Calculated properties

aqueous [Cr(HPO4)(H2O)5]⁺, octahedral, quartet, ligand bound by 1 phosphoryl O, protonated at phosphoryl O; ligand, in any protonation state: phosphate
functional: B3LYP-D4/C-PCM with no outer waters
r(O–H) for the most positive H: 0.973 Å
zero-point energy (ZPE): 404.7 kJ mol⁻¹
Cr coordination number: 6

aqueous species Ru(C$_{2}$H$_{8}$N$_{2}$)(H$_{2}$O)$_{4}$²⁺, octahedral, singlet, ligand bound by 2 amine N; ligand, in any protonation state: ethylenediamine
functional: B3LYP-D4/C-PCM with no outer waters
r(O–H) for the most positive H: 0.971 Å
zero-point energy (ZPE): 570.4 kJ mol⁻¹
Ru coordination number: 6

aqueous species Al(HSO$_{4}$)(H$_{2}$O)$_{5}$²⁺, octahedral, singlet, ligand bound by 1 sulfuryl O, protonated at sulfuryl O; ligand, in any protonation state: sulfate
functional: B3LYP-D4/C-PCM with no outer waters
r(O–H) for the most positive H: 0.973 Å
zero-point energy (ZPE): 414.8 kJ mol⁻¹
Al coordination number: 6

[Zn(C$_{4}$H$_{4}$O$_{4}$)(H$_{2}$O)$_{5}$](aq), octahedral, singlet, ligand bound by 1 carboxyl O; ligand, in any protonation state: succinate
functional: B3LYP-D4/C-PCM with no outer waters
r(O–H) for the most positive H: 0.971 Å
zero-point energy (ZPE): 543.2 kJ mol⁻¹
Zn coordination number: 6

[Zn(C$_{4}$H$_{4}$O$_{5}$)(H$_{2}$O)$_{5}$](aq), octahedral, singlet, ligand bound by 1 carboxyl O, protonated at alcohol O; ligand, in any protonation state: L-malate
functional: B3LYP-D4/C-PCM with no outer waters
r(O–H) for the most positive H: 0.971 Å
zero-point energy (ZPE): 552.6 kJ mol⁻¹
Zn coordination number: 6

aqueous [HfCl3(H2O)5]⁺, dodecahedral, singlet
functional: B3LYP-D4/C-PCM with no outer waters
r(O–H) for the most positive H: 0.973 Å
zero-point energy (ZPE): 338.8 kJ mol⁻¹
Hf coordination number: 8

triply charged cation [Ga(C$_{2}$H$_{3}$N$_{3}$)(H$_{2}$O)$_{5}$]³⁺ in water, octahedral, singlet, ligand bound by 1 ring N, protonated at ring N; ligand, in any protonation state: 1,2,3-triazole
functional: B3LYP-D4/C-PCM with no outer waters
r(O–H) for the most positive H: 0.974 Å
zero-point energy (ZPE): 497.5 kJ mol⁻¹
Ga coordination number: 6

[Sr(C$_{6}$H$_{5}$O$_{7}$)(H$_{2}$O)$_{5}$]⁻ anion in water, dodecahedral, singlet, ligand bound by 1 alcohol OH and 2 carboxyl O, protonated at coordinated alcohol O; ligand, in any protonation state: citrate
functional: B3LYP-D4/C-PCM with no outer waters
r(O–H) for the most positive H: 0.969 Å
zero-point energy (ZPE): 608.1 kJ mol⁻¹
Sr coordination number: 8

[VOF$_{2}$(H$_{2}$O)$_{3}$]+ in water, six-coordinate, distorted octahedral, singlet spin state
functional: B3LYP-D4/C-PCM with no outer waters
r(O–H) for the most positive H: 0.974 Å
zero-point energy (ZPE): 223.7 kJ mol⁻¹
V coordination number: 6

[MoO$_{2}$Cl(OH)(H$_{2}$O)$_{2}$](aq), six-coordinate, distorted octahedral, singlet spin state
functional: B3LYP-D4/C-PCM with no outer waters
r(O–H) for the most positive H: 0.971 Å
zero-point energy (ZPE): 184.4 kJ mol⁻¹
Mo coordination number: 6

aqueous [Cu(OH)3(H2O)], square planar, singlet
functional: B3LYP-D4/C-PCM with no outer waters
r(O–H) for the most positive H: 0.974 Å
zero-point energy (ZPE): 172.2 kJ mol⁻¹
Cu coordination number: 4

[MoCl$_{2}$(H$_{2}$O)$_{4}$]+ in water, geometry: octahedral, multiplicity: 4
functional: B3LYP-D4/C-PCM with no outer waters
r(O–H) for the most positive H: 0.974 Å
zero-point energy (ZPE): 265.5 kJ mol⁻¹
Mo coordination number: 6

[Ru(HO$_{2}$)$_{2}$(OH)$_{2}$(H$_{2}$O)$_{2}$](aq), octahedral, triplet, ligand bound by 2 O, protonated at O ×2; ligand, in any protonation state: peroxide
functional: B3LYP-D4/C-PCM with no outer waters
r(O–H) for the most positive H: 0.973 Å
zero-point energy (ZPE): 293.1 kJ mol⁻¹
Ru coordination number: 6

aqueous species TiO(NH$_{3}$)(H$_{2}$O)$_{4}$²⁺, octahedral, S = 0
functional: B3LYP-D4/C-PCM with no outer waters
r(O–H) for the most positive H: 0.972 Å
zero-point energy (ZPE): 366.5 kJ mol⁻¹
Ti coordination number: 6

[TaO(NH$_{3}$)(OH)$_{3}$(H$_{2}$O)](aq), six-coordinate, distorted octahedral, singlet spin state
functional: B3LYP-D4/C-PCM with no outer waters
r(O–H) for the most positive H: 0.971 Å
zero-point energy (ZPE): 271.9 kJ mol⁻¹
Ta coordination number: 6

aqueous species Ga(C$_{7}$H$_{5}$O$_{2}$)(H$_{2}$O)$_{5}$²⁺, octahedral, singlet, ligand bound by 1 carboxyl O; ligand, in any protonation state: benzoate
functional: B3LYP-D4/C-PCM with no outer waters
r(O–H) for the most positive H: 0.974 Å
zero-point energy (ZPE): 606.8 kJ mol⁻¹
Ga coordination number: 6